First-principles data

Task: estimate the DFT (PBEsol) result for Hg4CdSeTe4(11-20) [R3m] (6.8-Å-thick slab).
Answer: electron affinity 4.2 eV

Q: What does DFT (PBEsol) give for a two-dimensional (2D) nanosheet of Bi3SbSe2Te4 (remark: doubtful)?
A: The electron affinity is 4.5 eV.

Task: estimate the PBE+D3(BJ) result for a two-dimensional (2D) nanosheet of InGaSe2 [P3m1] (number of layers: 2).
Answer: electron affinity 4.6 eV

Q: What does DFT (PBEsol) give for In2GaPAs2(11-20) [P3m1] (6.3-Å-thick slab)?
A: The electron affinity is 4.6 eV.

Q: What does DFT (LDA) give for cotunnite-type calcium dihydride(010) (7.1-Å-thick slab)?
A: The electron affinity is 1.8 eV.

Q: What does DFT (LDA) give for trigonal lithium metaniobate(11-20) (5.1-Å-thick slab)?
A: The electron affinity is 3.4 eV.
Experiment gives LiNbO3 (R3c) an electron affinity of 1.5 eV.

Q: What does DFT (PBEsol) give for the (11-20) surface of Ca2Cl3Br [P-6m2] (9.4 Å film)?
A: The electron affinity is 2.0 eV.

Q: What does DFT (PBEsol) give for Rb2SiBrI5(100) [I4mm] (11.8-Å-thick slab)?
A: The electron affinity is 5.2 eV.

Q: What does DFT (r2SCAN) give for a two-dimensional (2D) nanosheet of In2TeS (remark: doubtful)?
A: The electron affinity is 4.1 eV.

Q: What does rev-vdW-DF2 give for a two-dimensional (2D) nanosheet of Hf3ZrS8 [P2/m] (number of layers: 2)?
A: The electron affinity is 5.4 eV.

Q: What does DFT (r2SCAN) give for GeSi3(110) [Pmn21] (film thickness: 10.4 Å, termination: H)?
A: The electron affinity is 3.5 eV.

Task: estimate the HSE06@PBE result for the (110) surface of C [Fd-3m] (3.8 Å film, hydrogen-capped).
Answer: electron affinity 0.9 eV

Task: estimate the r2SCAN+rVV10 result for a two-dimensional (2D) nanosheet of SnGeSe2.
Answer: electron affinity 3.9 eV

Task: estimate the r2SCAN+D3(BJ) result for a two-dimensional (2D) nanosheet of Al2TeSe [R3m] (number of layers: 4) (remark: doubtful).
Answer: electron affinity 4.2 eV

Q: What does DFT (PBEsol) give for Zn2STe(11-20) [R3m] (8.1-Å-thick slab)?
A: The electron affinity is 3.6 eV.

Q: What does DFT (PBEsol) give for the (100) surface of KLaTiO4 [P4/nmm] (5.7 Å film)?
A: The electron affinity is 1.9 eV.

Q: What does DFT (PBE) give for the (110) surface of Ca3BN3 [P4/mmm] (12.5 Å film)?
A: The electron affinity is 1.4 eV.

Q: What does RPBE give for the (110) facet of RbBr (rubidium bromide) [Pm-3m] (11.2-Å-thick slab)?
A: The electron affinity is 1.2 eV.

Q: What does DFT (LDA) give for a two-dimensional (2D) nanosheet of arsenolamprite (arsenic) (number of layers: 2)?
A: The electron affinity is 4.3 eV.

Q: What does DFT (LDA) give for a two-dimensional (2D) nanosheet of Si3H (F-terminated in place of the outermost H)?
A: The electron affinity is 6.1 eV.

Task: estimate the hybrid DFT (HSE06) result for V_Ti^× in a sheet of TiGaCl6 (32-atom host supercell).
Answer: electron affinity 5.4 eV

Q: What does DFT (PBE) give for In2GaSb2As(010) [Cm] (9.0-Å-thick slab)?
A: The electron affinity is 3.9 eV.

Task: estimate the DFT (LDA) result for a two-dimensional (2D) nanosheet of WMoTe4 [Pmma] (1L).
Answer: electron affinity 3.9 eV

Task: estimate the HSE06@PBE result for Pb7S6Se(110) [C2/m] (8.3-Å-thick slab).
Answer: electron affinity 3.4 eV

Task: estimate the DFT (PBE) result for the (010) surface of MgSiAs2 [Pna21] (8.4 Å film).
Answer: electron affinity 4.0 eV

Q: What does HSE06@PBE give for a sheet of PAsO4 [Pnma] (1 layer)?
A: The electron affinity is 3.7 eV.

Q: What does DFT (PBEsol) give for Ga3PAsSb(11-20) [P3m1] (6.1-Å-thick slab)?
A: The electron affinity is 4.9 eV.

Q: What does DFT (PBEsol) give for the (11-20) surface of ZnSiAsBi [R3m] (4.2 Å film)?
A: The electron affinity is 4.2 eV.

Task: estimate the HSE06@PBE result for the (100) surface of Ga2PAs [Pmn21] (4.0 Å film).
Answer: electron affinity 3.5 eV

Q: What does HSE06@PBE give for Ga3P2As(100) [I-4m2] (7.7-Å-thick slab)?
A: The electron affinity is 3.8 eV.

Task: estimate the DFT (PBE) result for the (110) facet of SiO2 (silicon(IV) oxide) [C2221] (13.0-Å-thick slab).
Answer: electron affinity 4.5 eV
Experimentally, SiO2 (amorphous) has an electron affinity of 0.9 eV (300 K, approximate).

Task: estimate the DFT (r2SCAN) result for the (100) surface of TiVO4 [P-421m] (9.1 Å film).
Answer: electron affinity 5.5 eV